Simulation summary

Calculations on InAl3As2Sb2 (R3m) with MACE-MPA-0+D3(BJ) (machine-learned potential) yield a bulk modulus of 62 GPa.
With DFT-r2SCAN, we obtain for a cadmium atom occupying an aluminum lattice site (Cd_Al) (site 2 of 2) in Al₂Ga₃Sc₃N₈ (Cmm2, no. 35) (1/4 substitution) a computed widest gap near the Fermi level of 2.093 eV and a computed gap between filled and empty levels of 0.000 eV.
Measurements on SnS2 (hexagonal, P-3m1) find a band gap of 2.3 eV. Calculations on SnS₂ (I4₁/amd, no. 141) with optB88-vdW yield a computed widest gap near the Fermi level of 1.154 eV and a computed gap between filled and empty levels of 1.154 eV.
Calculations on a magnesium atom occupying a zinc lattice site (Mg_Zn) (site 2 of 2) in GaZn₃Hf₂ (Fmmm, no. 69) (1/18 substitution) with DFT-r2SCAN yield a lattice constant a of 6.315 Å, a lattice constant b of 8.560 Å, a lattice constant c of 14.82 Å, a mean distance from the doped site to its 3 nearest neighbours of 2.502 Å and a change in volume per atom of 0.978 %.
Calculations on a HfFeMnSi₂(100) slab (I-4m2, no. 119) (5.5 Å thick film) with DFT-PBEsol yield a surface energy of 2.74 J/m2.
With r²SCAN+D3(BJ)-ATM, we obtain for neutral sulfur on the selenium site (S_Se) (site 1 of 7) in Zn₂Cd₆SSe₇ (P3m1, no. 156) (48-site supercell) a computed widest gap near the Fermi level of 1.120 eV and a computed gap between filled and empty levels of 1.120 eV.
With optB86b-vdW, we obtain for Al₈C₃N₄ (R-3m, no. 166) a density of states within about 0.4 eV of the Fermi level of 0.091 states/eV per atom.
Calculations on an ordered SrMg₀.₅Zn₀.₅(110) slab (P4/mmm, no. 123) (8.2 Å thick film) with DFT (LDA) (remark: doubtful: it includes the strain energy of another functional's geometry) yield a surface energy of 0.59 J/m2.
Calculations on an Al₂PdFe(110) slab (P4/mmm, no. 123) (4.1 Å thick film) with DFT-PBEsol yield a net magnetic moment of 0.62 μB/atom.
With r²SCAN+D3(BJ), we obtain for a neutral vacant tellurium site (Va_Te) in ZrTeSe₄ (C2/m, no. 12) (36 atoms per supercell, pure elements as reference) (remark: doubtful: the cell, or its vacuum, may be too small for this result) a formation energy of 1.34 eV.
Calculations on a NiNb₂Ge₂(001) slab (C2/m, no. 12) (8.2 Å thick film) with PET-OMat-S (machine-learned potential) yield a surface energy of 1.70 J/m2.
Calculations on Al₂Ca₂SiGeO₈F₂ (C2, no. 5) with DFT-HSE06 yield a volume of 11.1 Å³/atom.
Calculations on a neutral hydrogen interstitial defect (Hᵢ) in Ga₃FeMg₂ (P6₃/mmc, no. 194) (36-site supercell) with SOGGA11 yield a density of states within about 0.4 eV of the Fermi level of 0.582 states/eV per atom, a spin polarisation near the Fermi level of -19.80 %, a net spin moment of the cell of 5.505 μB and a largest spin moment on one atom of 1.183 μB.
Calculations on an iron atom occupying a cobalt lattice site (Fe_Co) in Ga₃NiCo₂ (P4/mmm, no. 123) (1/8 substitution) with DFT-HSE06 (remark: doubtful: it includes the strain energy of another functional's geometry) yield a substitution energy of 1.13 eV.
Calculations on a ScYMg(100) slab (P4/nmm, no. 129) (5.0 Å thick film) with DFT-r2SCAN yield a work function of 3.17 eV.
With MS-PBEl, we obtain for neutral vanadium on the ruthenium site in PdRuV₆ (Pm-3, no. 200) (32 atoms per supercell, pure elements as reference) (remark: doubtful: it includes the strain energy of another functional's geometry) a formation energy of 1.13 eV.